## adsorbate-free amorphous HfO2, reaction Hf(OtBu)4 → Hf(OtBu)3* + OtBu* (Hf(OtBu)4 = tetrakis(tert-butoxo)hafnium), 1.19 nm² periodic slab, gas held at 10 Pa
transition-state theory on rev-vdW-DF2//r²SCAN+rVV10 results
remark: this method missed its lab check on sticking probabilities; crowded by its periodic images; one patch of a glass that a learned potential made; the product can fall back, so it assumes a further step that takes 1 s
log10 of the net rate per site in s⁻¹, ignoring competing reactions (150 °C): 1.5
log10 of the net rate per site in s⁻¹, ignoring competing reactions (250 °C): 1.4
log10 of the net rate per site in s⁻¹, ignoring competing reactions (350 °C): 1.3
log10 of the net rate per site in s⁻¹, ignoring competing reactions (450 °C): 1.0

## bare TiN(100) surface, reaction C2H5* + H2 → C2H6 + H* at a full inhibitor layer of iodoethane (bound by EtI → C2H5* + I*; 1.7 per nm²), 1.78 nm² periodic slab, gas held at 10 Pa
transition-state theory on optB88-vdW//r²SCAN+rVV10 results
remark: r2SCAN+rVV10 missed its lab check on layers' densities and losses; the loss may only thin the layer
log10 of the net rate per site in s⁻¹, ignoring competing reactions (150 °C): -4.2
log10 of the net rate per site in s⁻¹, ignoring competing reactions (250 °C): -3.0
log10 of the net rate per site in s⁻¹, ignoring competing reactions (350 °C): -2.2
log10 of the net rate per site in s⁻¹, ignoring competing reactions (450 °C): -1.6

## clean Ru(0001), reaction Ru(tmm)(CO)3 → C7H5O3Ru* + H* (by C-H scission; Ru(tmm)(CO)3 = tricarbonyl(trimethylenemethane)ruthenium) at a full inhibitor layer of (3-aminopropyl)triethoxysilane (bound by APTES → SiC9H22NO3* + ½ H2; 1.3 per nm²), 1.57 nm² periodic slab, gas held at 10 Pa
transition-state theory on r²SCAN+rVV10 results
remark: not checked against measurements; assumes that the H is carried off; with estimated vibrations
log10 of the net rate per site in s⁻¹, ignoring competing reactions (150 °C): 2.1
log10 of the net rate per site in s⁻¹, ignoring competing reactions (250 °C): 1.4
log10 of the net rate per site in s⁻¹, ignoring competing reactions (350 °C): 1.0

## a-SiO2 with a surface OH coverage of 4.1 per nm², reaction AlH3(NMe3) → AlH3* + NMe3 (AlH3(NMe3) = trihydrido(trimethylamine)aluminium) at a full inhibitor layer of (dimethylamino)trimethylsilane (bound by SiMe3(NMe2) + H* → SiC3H9* + C2H7N; 2.8 per nm²), less one molecule per cell,, 1.45 nm² periodic slab, gas held at 10 Pa
transition-state theory on r²SCAN+rVV10 results
remark: not checked against measurements; from a constrained structure, not a true saddle; one patch of a glass that a learned potential made; the products lie above the transition state; the slab has a lower form; with estimated vibrations
log10 of the net rate per site in s⁻¹, ignoring competing reactions (150 °C): -1.9
log10 of the net rate per site in s⁻¹, ignoring competing reactions (250 °C): -0.8
log10 of the net rate per site in s⁻¹, ignoring competing reactions (350 °C): -0.1

## clean W(110), reaction [C6H5N]H* + Hf(NMe2)4 → [C6H5N]Hf(NMe2)3* + HNMe2 (Hf(NMe2)4 = tetrakis(dimethylamido)hafnium) at a full inhibitor layer of aniline (bound by aniline → C6H6N* + ½ H2; 2.7 per nm²), 1.48 nm² periodic slab, gas held at 10 Pa
transition-state theory on rev-vdW-DF2//r²SCAN+rVV10 results
remark: not checked against measurements; with estimated vibrations
log10 of the net rate per site in s⁻¹, ignoring competing reactions (150 °C): -9.0
log10 of the net rate per site in s⁻¹, ignoring competing reactions (250 °C): -8.6
log10 of the net rate per site in s⁻¹, ignoring competing reactions (350 °C): -8.3

## clean Cu(111), reaction [C5H7O2]* + HfCp(OMe)3 → OMe* + [C5H7O2]Hf(C5H5)(OMe)2* (HfCp(OMe)3 = (cyclopentadienyl)trimethoxohafnium) at a full inhibitor layer of acetylacetone (enol) (bound by Hacac → C5H7O2* + ½ H2; 2.7 per nm²), 1.48 nm² periodic slab, gas held at 10 Pa
transition-state theory on r²SCAN+rVV10 results
remark: not checked against measurements; a higher saddle may lie on the way; a product has no bond to the surface, and might desorb; an unconfirmed saddle; the product can fall back, so it assumes a further step that takes 1 s; with estimated vibrations
log10 of the net rate per site in s⁻¹, ignoring competing reactions (150 °C): -7.8
log10 of the net rate per site in s⁻¹, ignoring competing reactions (250 °C): -8.2
log10 of the net rate per site in s⁻¹, ignoring competing reactions (350 °C): -9.5